Calculated properties

Within r2SCAN meta-GGA, Pb₂SnTi₃O₉ (space group P4/mmm, #123) (at p = 4 GPa) is found to have a hole mass (harmonic mean over directions) of 0.464 m_e.
chalcopyrite ZnSiP2 (space group I-42d) (-0.8% biaxial strain in the (001) plane) was studied in DFT (PBEsol), where its hole mass (harmonic mean over directions) equals 0.288 m_e, its energy relative to the unstrained cell equals 1.148 meV/atom and its mean in-plane stress, positive in tension equals -1.174 GPa. In experiments on unstrained ZnSiP2 (I-42d), the hole mass is 0.4 m_e.